According to r²SCAN on r²SCAN+rVV10 geometries, a surface Al atom (bonded to F and 3 O, and to C of the adsorbate; 1.4 Å below the adsorbate-free surface's top heavy atom) beside intact adsorbed AlEt3 on Al2O3 (amorphous, 7.2 surface F per nm²) (coverage 0.90 per nm²) (remark: one small patch, and a learned potential made the glass; the surface is metastable, as it has a lower form; partly dissociated, with a bond stretched by over 18%; a bond of the surface opens) has a Bader charge of Al (ground state) of 2.48 e and a Bader charge of Al (with the core hole, counting its charge) of 2.78 e.

According to r²SCAN on r²SCAN+rVV10 geometries, a surface Al atom (bonded to 3 N, and to Cl of the adsorbate; 0.1 Å below the adsorbate-free surface's top heavy atom) beside reacted SiCl4 (split into Cl3Si (on Al and N) and Cl (on Al)) on bare AlN(10-10) (coverage 1.08 per nm²) (remark: other products may be lower) has a Bader charge of Al (ground state) of 2.38 e and a Bader charge of Al (with the core hole, counting its charge) of 2.65 e.

According to r²SCAN on r²SCAN+rVV10 geometries, a surface Al atom (bonded to 6 Ni and 4 Al; level with the surface's top heavy atom; one of 8 alike) of bare NiAl(110) has a Bader charge of Al (ground state) of 1.45 e and a Bader charge of Al (with the core hole, counting its charge) of -0.10 e.

At the r²SCAN on r²SCAN+rVV10 geometries level, a surface Al atom (bonded to 9 Al, and to N of the adsorbate; 0.1 Å above the adsorbate-free surface's top heavy atom; one of 3 alike) beside adsorbed atomic N on bare Al(111) slab (coverage 0.91 per nm²) shows a Bader charge of Al (ground state) of 0.93 e and a Bader charge of Al (with the core hole, counting its charge) of -0.19 e.